First-principles data

Q: What does r2SCAN-D4//ωB97X-D3(BJ) give for the gas-phase dissociative ionization e⁻ + AlCl2(OPh) → AlCl2⁺ + OPh + 2 e⁻ (remark: not checked against measurements)?
A: The thermochemical threshold energy at 0 K is 11.80 eV.

Q: What does PBEsol ΔSCF on r2SCAN+rVV10 geometries give for a Ti atom (bonded to 4 N, and to Ir of the surface) of intact adsorbed Ti(NMe2)4 on adsorbate-free Ir(111) (θ = 0.98 nm⁻²) (remark: its lab check passed, but had no case like this; its calibration, in a metal, may not carry over; less sure for a transition metal in a compound)?
A: The core-level Ti 2p3/2 binding energy (from the Fermi level, calibrated to one measured line) is 455.04 eV.

Q: What does r²SCAN give for an In atom (bonded to 5 O; 3.06 Å from the defect) at interstitial H (charge +1; as a hydroxyl; nearest metals Ga at 2.3 Å, Ga at 2.6 Å, In at 2.8 Å, In at 3.1 Å and In at 3.1 Å) in amorphous InGaZnO4 (cooled at 3 K/ps) (remark: such values missed their lab check, which had only other elements; a learned potential made the glass; the sign means little, as η is near 1)?
A: The quadrupole coupling C_Q of ¹¹⁵In is 196 MHz and the field-gradient asymmetry η is 0.94.

Q: What does scalar-relativistic Hartree-Fock give for an isolated pair of neutral He and W atoms (lowest electronic state found, classical scattering by the repulsive part of the potential, by centre-of-mass energy) (remark: not checked against measurements)?
A: The momentum-transfer cross section (at 100 eV) is 1.77 Å², the momentum-transfer cross section (at 300 eV) is 0.911 Å², the momentum-transfer cross section (at 1000 eV) is 0.389 Å² and the momentum-transfer cross section (at 3000 eV) is 0.156 Å².

Task: estimate the rev-vdW-DF2 result for an ordered monolayer of the thiol C11H24OS (R-SH → RS* + ½ H2, R = 11-hydroxyundecyl) on bare Cu(111) substrate (molecular coverage 3.64 nm⁻², 1 per periodic cell) (remark: this kind of calculation missed its lab check; without the metal adatoms that real thiolates bind; such changes were mostly too negative).
Answer: change in work function on coating -1.20 eV

Q: What does r²SCAN give for polar orthorhombic (Pca21) HfO2 with Al on 12.5% of the cation sites and compensating vacancies on 3.12% of the O sites, with the dopants filling adjacent cation planes in turn, normal to the polar phase's a axis (stress-free, Hf28Al4O62 cell, single domain, axis 1 the long one and 3 along the polarization as counted from fluorite) (remark: not checked against measurements; the polar phase is strongly distorted)?
A: The piezoelectric constant e33 is -2.03 C/m², the piezoelectric constant e31 is -2.52 C/m², the piezoelectric constant e32 is -1.44 C/m², the piezoelectric constant e15 is -0.31 C/m² and the piezoelectric constant e24 is 0.50 C/m².

Q: What does optB88-vdW//r2SCAN+rVV10 give for the reaction Hf(OiPr)4 → C12H27HfO4* + H* (by C-H scission; Hf(OiPr)4 = tetraisopropoxohafnium) at a full inhibitor layer of (dimethylamino)trimethylsilane (bound by SiMe3(NMe2) → SiC5H14N* + ½ H2; 1.9 per nm²) on bare Ru(0001) (1.57 nm² cell) (remark: not checked against measurements; the inhibitors move aside, over an unknown barrier)?
A: The reaction energy (from the separated reactants to the adsorbed products) is -0.72 eV.

Q: What does rev-vdW-DF2 give for the reaction 9/13 Al3Ta(s) + Al(CH3)3(g) → 10/13 Al4C3(s) + 9/13 TaC(s) + 9/2 H2(g) (remark: this method missed its lab check, putting depositions too far uphill)?
A: The electronic reaction energy is -0.05 eV, the reaction free energy with each gas at 1 bar (200 °C) is -2.27 eV, the reaction free energy with each gas at 1 bar (300 °C) is -2.56 eV and the reaction free energy with each gas at 1 bar (400 °C) is -2.87 eV.

Q: What does r2SCAN-D4/SMD//B3LYP-D4 give for aqueous-phase Si–O bond cleavage by H2O in a Si(CH3)(OH)2-OSiH3 cluster model of low-k organosilicate glass (3 additional explicit water molecules, pure water, associative mechanism) (remark: this method missed its lab check; in ωB97M-V/SMD it lies below a neighboring minimum, so is no barrier from that side)?
A: The Gibbs energy of the first transition state relative to the separated reactants (Si-O forms and 2 H transfers, 25 °C) is 85.6 kJ/mol and the Gibbs energy of the second transition state relative to the separated reactants (Si-O breaks and H transfer, 25 °C) is 89.8 kJ/mol.

Task: estimate the RPBE on r2SCAN geometries result for substitutional zirconium on an tungsten site in a-WN (mean value over the sites sampled) (remark: not checked against measurements; a learned potential made the glass).
Answer: substitution energy (against bulk Zr and bulk W) -2.50 eV

Task: estimate the r2SCAN+rVV10 result for a ferroelectric Pca2_1 Hf0.5Zr0.5O2(001) film sandwiched between Mo(110) electrodes under short-circuit conditions (8 cation planes thick, ordered alloy, bcc Mo strained to fit the film, abrupt single-domain model, polarization counted from cubic fluorite, with Ta in place of all the outermost cations and 1/2 O added for each outermost cation at its top interface, polarized toward the top interface) (remark: not checked against measurements).
Answer: shift of the top interface's electron barrier from the stoichiometric interface's -0.17 eV

Q: What does optB88-vdW//rev-vdW-DF2 give for the NH2N adsorbate on the Hf/N-terminated HfN(100) facet (remark: the same calculation in rev-vdW-DF2 missed its lab check)?
A: The formation energy (against NH3(g) and H2(g)) is 0.86 eV.